Computed values

amorphous InGaO_x (In/Ga = 1/5), O atom (bonded to 3 Ga; 2.95 Å from the defect) at interstitial H (charge -1; as H on metal; nearest metals Ga at 1.5 Å, Ga at 2.5 Å, In at 2.5 Å, Ga at 3.0 Å and Ga at 3.2 Å); r²SCAN (remark: not checked against measurements; a learned potential made the glass; usually not the lowest form at this charge; includes a lasting rearrangement of the glass; without the cell's charged background, about 0.2 eV higher per unit of positive charge; with the core hole its sign may differ); initial-state chemical shift of the O 1s binding energy from its mean in the defect-free film: -0.20 eV; O 1s binding energy shift without final-state effects, relative to the same atom in the absence of the defect: -0.17 eV
a-TiO₂ with an OH site density of 4.1 sites/nm², reaction HfCp(OMe)3 → Hf(C5H5)(OMe)2* + OMe* (HfCp(OMe)3 = (cyclopentadienyl)trimethoxohafnium), 1.46 nm² cell, gas at 10 Pa; transition-state theory on HSE06-D3(BJ)//r2SCAN+rVV10 (remark: r2SCAN+rVV10 missed its lab check on sticking probabilities; one patch of a glass that a learned potential made; the saddle may be that of another motion; with estimated vibrations); log10 of the rate constant from the adsorbed state in s⁻¹ at 250 °C: 7.8
the gas-phase reaction BH2(CF3) → BH + CHF3; transition-state theory on ωB97M-V//PBE0-D3(BJ) (remark: not checked against measurements); log10 of the high-pressure-limit rate constant in s⁻¹ at 200 °C: -31.6; log10 of the high-pressure-limit rate constant in s⁻¹ at 300 °C: -23.7; log10 of the high-pressure-limit rate constant in s⁻¹ at 400 °C: -18.1
4H-SiC in P63mc, vacancy of C next to a vacancy of C, on the quasi-cubic site of C and the quasi-cubic site of C, net spin 1 μB at charge -1 and 0 μB at charge -2; HSE (remark: such values missed their lab check); structural relaxation energy of the q = -1 state from the atomic positions of the q = -2 state: 0.45 eV; Huang–Rhys factor in charge state -1, starting from the geometry of charge state -2: 14; effective phonon frequency ħΩ for charge state -1 in the -1/-2 configuration coordinate diagram: 26 meV; structural relaxation energy of the q = -2 state from the atomic positions of the q = -1 state: 0.40 eV; Huang–Rhys factor in charge state -2, starting from the geometry of charge state -1: 9.8; effective phonon frequency ħΩ for charge state -2 in the -1/-2 configuration coordinate diagram: 34 meV
gaseous [HfCl4]2; PBE0-D3(BJ); min. d(Hf-Cl) (central atom–ligand): 2.303 angstrom; d_max(Hf-Cl), center to ligand: 2.670 angstrom; intrinsic atomic orbital charge on the central Hf: 1.19 e; QTAIM charge on the central Hf: 2.45 e; central atom–central atom distance: 4.024 angstrom
gas-phase dissociative ionization e⁻ + Rh(acac)2 → Rh(acac) + acac⁺ (rearranged) + 2 e⁻, acac: acetylacetonato; ωB97M-V//ωB97X-D3(BJ) (remark: not checked against measurements; a ground state's spin is unsure; spin-contaminated); 0 K thermochemical threshold energy: 12.22 eV
gaseous BBr2I, name: dibromoiodoborane; PBE0-D3(BJ)//ωB97X-D3(BJ) (remark: not checked against measurements); vertical electron affinity: 0.66 eV; adiabatic electron affinity (EA_a): 1.12 eV; anion VDE: 2.03 eV
Al-terminated RuAl(100) with one Ru atom 4.3 Å below the surface replaced by Hf; r2SCAN+rVV10 on rescaled rev-vdW-DF2 geometries (remark: the same calculation in rev-vdW-DF2 missed its lab check on pure metals); Hf-for-Ru substitution energy vs. solid hafnium and ruthenium: 0.11 eV